First-principles data

| Formula | Case | Theory | Electron affinity χ [eV] |
|---|---|---|---|
| (001)-oriented barite-type KO4Cl surface | 11.2-Å-thick slab | PBE0@PBE | 0.93 |
| (111)-oriented diamond-cubic germanium surface | 6.7 Å thick hydrogen-passivated film | HSE03 | 3.83 |